full-Heusler Ru2VGe / DFT (r2SCAN) / calculated VBM–CBM gap: 0.00 eV
TlCl2 (space group I41/a) / hybrid DFT (HSE06) / calculated VBM–CBM gap: 2.97 eV
alpha-titanium nitride bromide / hybrid DFT (HSE06) / calculated VBM–CBM gap: 1.60 eV
tetragonal rubidium aluminate (space group I-42d) / DD-r2SCANH with spin-orbit coupling / calculated VBM–CBM gap: 7.82 eV
tetragonal Ba3Sc2O5Se (space group P4/mmm) / an optimally tuned hybrid with spin-orbit coupling / calculated VBM–CBM gap: 4.16 eV
BaSrCu4 (space group P6/mmm) / DFT (r2SCAN) / calculated VBM–CBM gap: 0.00 eV
Ba3Ta6Si4O26 (space group P-62m) / hybrid DFT (HSE06) / calculated VBM–CBM gap: 4.65 eV
tetragonal NaCuTe (space group P4/nmm) / hybrid DFT (HSE06) / calculated VBM–CBM gap: 1.74 eV
rhombohedral ditungsten trinitride (space group R-3m) / DFT (r2SCAN) / calculated VBM–CBM gap: 0.00 eV
tetragonal Ba2H2Te (space group I4/mmm) / hybrid DFT (HSE06) / calculated VBM–CBM gap: 2.44 eV
monoclinic Tl2CdO2Cl4 (space group Cm) / hybrid DFT (HSE06) / calculated VBM–CBM gap: 2.01 eV
rhombohedral Sr8Ti7GeO24 (space group R-3) / hybrid DFT (HSE06) / calculated VBM–CBM gap: 3.44 eV
monoclinic Lu6Ge4O17 (space group P2/c) / DFT (r2SCAN) / calculated VBM–CBM gap: 4.14 eV
trigonal lithium hexafluorostannate (space group P-31m) / r2SCAN+rVV10 / calculated VBM–CBM gap: 6.33 eV
orthorhombic Rb2PbTe2 (space group Pnma) / hybrid DFT (HSE06) / calculated VBM–CBM gap: 1.52 eV
tetragonal Nd4CdS5F4 (space group P4/nmm) / r2SCANh (remark: 4f levels left out) / calculated VBM–CBM gap: 1.48 eV